| compound | symmetry | case | functional | remark | result |
|---|---|---|---|---|---|
| single H adatom on a freestanding 1T-ZrSe$_{2}$ monolayer | - | - | rev-vdW-DF2 | depends on the cell's size; the same atoms are lower as another defect; such values missed their lab check | acceptor ionization energy (0/-) 0.72 eV; acceptor level (0/-) below E$_{c}$ -0.26 eV; position of the 0/-1 defect transition level relative to E$_{vac}$ -5.04 eV |
| cubic yttrium oxide | No. 206 | O vacancy (VO), in its lowest form at each charge | hybrid DFT (HSE06) | the supercell may bias an open shell's anisotropy; not checked against measurements | lower bound over defect orientations of the formation energy change per unit tensile biaxial strain in the (001) plane, charge +1, Fermi level at VBM -11 meV/%; maximum dE_f/dε over defect orientations for biaxial tensile strain in the (001) plane, q = +1, E$_{F}$ at the VBM -8 meV/%; strain sensitivity of the defect formation energy under [110] uniaxial tensile stress, signed minimum over orientations (q = +1, Fermi level at VBM) -14 meV/%; upper limit over orientations of the formation energy vs. tensile strain slope, uniaxial stress along [110], charge +1, Fermi energy at the valence band edge 8 meV/% |
| reaction Ni(CH2CHCH2)(Cp)* + H* → Ni(CH2CHCH2)* + CpH* on Ni/Si-terminated NiSi(010) (axes b < a < c) | - | - | RPBE//rev-vdW-DF2 | the path may rise further; only an estimate, as no saddle converged | E$_{act}$ vs. separately adsorbed reactants 0.71 eV |
| Si_In-H complex near the amorphous Al$_{2}$O$_{3}$/bixbyite In$_{2}$O$_{3}$(001) interface | - | 3.7 Å into the bixbyite In2O3 from interface 1 | DFT (r2SCAN) | one site in one model; shallow levels aren't counted | equilibrium charge state at any Fermi energy within the band gap of bixbyite-phase In$_{2}$O$_{3}$ 2 e |
| gaseous ZnMe2(NH3) | - | name: amminedimethylzinc | ωB97M-V//ωB97X-D3(BJ) | - | positive-ion energy change on relaxing from the neutral's geometry -0.93 eV |
| melt-quenched amorphous InGaZnO$_{4}$ (quench rate 3 K/ps) | - | In atom (neighbours O at 2.11, 2.12, 2.15, 2.22, 2.24 and 2.42 Å; nearest metal Zn at 2.93 Å; 4.68 Å from the defect) at an O vacancy (charge +1; the missing O was bonded to 1 Ga and 3 Zn; nearest metals Ga at 1.9 Å, Zn at 2.1 Å, Zn at 2.8 Å, Zn at 3.1 Å and Ga at 3.3 Å) | LAK on r²SCAN geometries | a learned potential made the glass; it may ionize in a larger cell; this form is never the stable one in HSE06 | site-projected s spin magnetisation (PAW sphere) 0.002 electrons; p spin population ρ$_{p}$ inside the atom's PAW sphere 0.001 electrons; d-projected spin population within the atomic PAW sphere 0.000 electrons |
| Al2O3 on As-terminated GaAs(001) | - | Al atom (bonded to 4 O at 1.75 to 1.80 Å; 2.3 Å into the amorphous Al2O3 from the interface) in a stack | r²SCAN ΔSCF on HSE06 geometries | atoms' shifts narrowly missed their lab check; one small model of the interface; the frozen core made Al's shifts 12% off in test molecules | Al 2p core-electron binding energy shift (ΔCEBE), with the a-Al$_{2}$O$_{3}$ interior average set to zero 0.10 eV |
| hydroxylated monoclinic ZrO$_{2}$($\bar{1}$11) facet bearing 4.5 bridging OH groups per square nanometer | - | reaction O-H* + MoCl5 → O-MoCl4* + HCl at a full inhibitor layer of (dimethylamino)trimethylsilane (bound by SiMe3(NMe2) + H* → SiC3H9* + C2H7N; 3.0 per nm²), 1.33 nm² cell | r²SCAN+rVV10 | not checked against measurements; from a constrained structure, not a true saddle | TS energy relative to separated reactants 1.91 eV; activation energy E$_{a}$ referenced to the adsorbed state 2.33 eV; E$_{TS}$(inhibited) − E$_{TS}$(uninhibited), each at its best site 4.00 eV |
| monoclinic HfO2 | P21/c | Li on Hf's site, net spin 1 μB at charge 0 and 0 μB at charge -1 | HISS | the host also self-traps holes; such barriers missed their lab check, and real ones can be far lower | Marcus barrier height for hole trapping at the defect with charge -1 0.01 eV |
| amorphous Ga2O3 | - | O atom (bonded to 3 Ga; 3.80 Å from the defect) at interstitial H (charge +1; as a hydroxyl; nearest metals Ga at 2.4 Å, Ga at 2.5 Å, Ga at 2.7 Å, Ga at 3.1 Å and Ga at 3.3 Å) | LAK on r²SCAN geometries | such values missed their lab check; a learned potential made the glass; includes a lasting rearrangement of the glass | C_Q(¹⁷O) 5.46 MHz |
| α-cristobalite SiO$_{2}$(101) with a single-silanol density of 4.9 nm⁻² | - | reaction O-H* + Si2Cl6 → O-SiCl3* + SiHCl3 (first ligand exchange; SiCl3 = trichlorosilyl), 1.63 nm² cell | r²SCAN+rVV10 | - | change in zero-point energy from the adsorbed initial state to the transition state -0.08 eV; ΔE$_{ZPE}$ of the TS, referenced to infinitely separated reactants -0.06 eV; zero-point correction to the adsorption energy of the unreacted molecule 0.02 eV; ΔE$_{ZPE}$ of reaction, separated products minus separated reactants -0.04 eV |
| gaseous Zr(NH2) | - | name: amidozirconium | r²SCAN-D4//ωB97X-D3(BJ) | not checked against measurements; a ground state's spin is unsure; not a one-electron transition, so may not be a spectrum's first strong band | vertical EA 0.51 eV |
| the gas-phase dissociative ionization e⁻ + RuCl(CO) → RuCl + CO⁺ + 2 e⁻ | - | - | B2GP-PLYP-D3(BJ)//ωB97X-D3(BJ) | not checked against measurements; a ground state's spin is unsure | thermodynamic threshold (T = 0 K) 15.98 eV |
| zinc–iodine neutral-atom pair in isolation | - | lowest electronic state found, the interaction energy over the bare nuclei's repulsion | scalar-relativistic r²SCAN | not checked against measurements | screening function Φ(R = 1.3 Å) 0.00251; screening function Φ(R = 1.4 Å) 0.00175; screening function Φ(R = 1.5 Å) 0.00121; screening function Φ(R = 1.6 Å) 0.000805; screening function Φ(R = 1.8 Å) 0.000294; screening function Φ(R = 2 Å) 2.46e-05 |
| HF-induced splitting of In(OH)$_{2}$(H$_{2}$O)-OIn(OH)$_{2}$(H$_{2}$O) (In$_{2}$O$_{3}$ model cluster) at its In–O bond under aqueous conditions | - | 3 further explicit waters, etchant at 1 mol/L, a path on which the metal first binds the new group | PBE0-D3(BJ)/SMD//B3LYP-D4 | this method missed its lab check; the metal has fewer neighbors than in many solids, so may react far more easily than its film; the metal may hold too few waters; ωB97M-V's barriers on metals are below measured ones; forms with a further bridge, which can be much lower, were left out | overall free-energy barrier ΔG‡ (25 °C, largest climb from the reactants or any earlier minimum) 46.4 kJ mol⁻¹; log10 k (Eyring, per bond, k in s⁻¹, 25 °C, 1 M etchant) 4.7 |
| pristine W(110) | - | reaction HfI4 → HfI4* (between the inhibitors) at a full inhibitor layer of (dimethylamino)trimethylsilane (bound by SiMe3(NMe2) → SiC5H14N* + ½ H2; 2.0 per nm²), 1.48 nm² cell, gas at 10 Pa | transition-state theory on r²SCAN+rVV10 | not checked against measurements; from a constrained structure, not a true saddle; the inhibitors move aside, over an unknown barrier; the top may be a constrained point on the way into the layer; with estimated vibrations | activation energy for reaction out of the adsorbed state from the Arrhenius equation at 250 °C 0.16 eV; log10(A / s⁻¹) for the reaction from the adsorbed state at 250 °C 13.3; log10[k(250 °C)/s⁻¹] for the adsorbed precursor state reacting 11.7; log10 of the probability of reaction per gas-surface collision at 250 °C -2.7 |